Simulation summary

formula; space group; system; method; remark; result
B27 titanium monosilicide; -; (100) facet, film thickness 6.5 Å; PW91; doubtful; density of states within about 0.2 eV of the Fermi level 0.571 states/eV per atom
tetragonal rutile vanadium dioxide; -; -; DFT-PBE; -; "density of states within about 0.2 eV of the Fermi level 0.513 states/eV per atom; spin polarisation near the Fermi level 96.64 %; largest spin moment on one atom 1.051 μB"
HfWN2; P-6m2; (11-20) facet, film thickness 4.4 Å; vdW-DF-cx; -; density of states within about 0.2 eV of the Fermi level 0.755 states/eV per atom
ScAuGa; P63mc; (11-20) surface, 8.9 Å film; DFT-r2SCAN; -; density of states within about 0.2 eV of the Fermi level 0.602 states/eV per atom
beta-ZrSi; Cmcm; -; DFT-PBE; -; density of states within about 0.2 eV of the Fermi level 0.274 states/eV per atom
Co3Ge2; P-6m2; -; SCAN; -; "density of states within about 0.2 eV of the Fermi level 0.617 states/eV per atom; spin polarisation near the Fermi level -31.71 %; largest spin moment on one atom 1.250 μB"
TiMo; Cmmm; -; DFT-PBE; -; "density of states within about 0.2 eV of the Fermi level 1.211 states/eV per atom; mean Fermi velocity 4.412 10⁵ m/s"
HfNb3N4; Imm2; (100) facet, film thickness 6.0 Å; DFT-PBE; -; density of states within about 0.2 eV of the Fermi level 0.588 states/eV per atom
rock-salt cerium monosulfide; -; (110) facet, film thickness 4.0 Å; DFT-PBE; doubtful; density of states within about 0.2 eV of the Fermi level 5.106 states/eV per atom
NiSb2; Pnnm; -; DFT-PBEsol; -; density of states within about 0.2 eV of the Fermi level 0.433 states/eV per atom
Zr2Ir; I4/mcm; (101) facet, film thickness 10.6 Å; DFT-r2SCAN; -; density of states within about 0.2 eV of the Fermi level 1.014 states/eV per atom
HfVSi; P4/nmm; -; r2SCAN+rVV10; -; density of states within about 0.2 eV of the Fermi level 0.405 states/eV per atom
NiCu; -; (11-20) film, about 7 Å thick ({110} on the underlying cubic axes), with Ag for the outermost Cu; DFT-PBEsol; -; "density of states within about 0.2 eV of the Fermi level 1.071 states/eV per atom; spin polarisation near the Fermi level -56.97 %; largest spin moment on one atom 0.493 μB"
FeCoSi4; R-3m; -; DFT-PBE; -; density of states within about 0.2 eV of the Fermi level 0.598 states/eV per atom
TiNbRu2; P4/mmm; (110) facet, film thickness 4.3 Å; DFT-PBE; doubtful; density of states within about 0.2 eV of the Fermi level 0.844 states/eV per atom
HfTiN2; P4/mmm; -; DFT (LDA); -; "density of states within about 0.2 eV of the Fermi level 0.382 states/eV per atom; mean Fermi velocity 7.778 10⁵ m/s"